First-principles data

According to HSE06-D3(BJ)//r2SCAN+rVV10 with a CCSD(T) cluster correction, the etch step (*O)3SiF + HF(g) → (*O)2SiF2 + *OH (HF breaking the Si-O back bond) on fluorine-covered α-cristobalite SiO2(101) at 4.9 F atoms/nm² (1.63 nm² surface cell) (remark: r2SCAN+rVV10 missed its lab check on barriers) has an intrinsic activation barrier (referenced to the adsorbed reactants) of 1.35 eV, an E(TS) − E(separated reactants) of 1.19 eV, a reverse activation energy of 0.99 eV and an overall barrier height (largest energy of any state relative to any preceding state) of 1.35 eV.